{"compound": "amorphous InGaZnO_x (In/Ga/Zn molar ratio 3/2/1)", "system": "O atom (bonded to 1 In and 2 Ga; to 2 In and 2 Ga without the defect; 2.29 Å from the defect) at an O vacancy (charge 0; the missing O was bonded to 1 In and 2 Ga; nearest metals Ga at 1.5 Å, In at 1.9 Å, Ga at 2.2 Å, Ga at 3.4 Å and Ga at 3.5 Å)", "method": "r2SCAN", "remark": "not checked against measurements; a learned potential made the glass; with the core hole its sign may differ", "initial-state O 1s core-level shift (CLS) from the mean O binding energy in the defect-free film [eV]": 0.06, "initial-state contribution to the O 1s binding energy shift, referenced to the same atom with no defect present [eV]": 0.17}
{"compound": "amorphous In-Ga-O with In:Ga = 1:2", "system": "O atom (neighbours Ga at 1.85 Å (which has 4 O), Ga at 1.88 Å (4 O), Ga at 1.97 Å (5 O); 2.89 Å from the defect) at interstitial H (charge -1; as H on metal; nearest metals Ga at 1.7 Å, In at 1.9 Å, Ga at 3.0 Å, Ga at 3.3 Å and In at 3.3 Å)", "method": "r2SCAN", "remark": "not checked against measurements; a learned potential made the glass; usually not the lowest form at this charge; without the cell's charged background, about 0.2 eV higher per unit of positive charge; with the core hole its sign may differ", "initial-state O 1s core-level shift (CLS) from the mean O binding energy in the defect-free film [eV]": 0.26, "initial-state contribution to the O 1s binding energy shift, referenced to the same atom with no defect present [eV]": -0.49}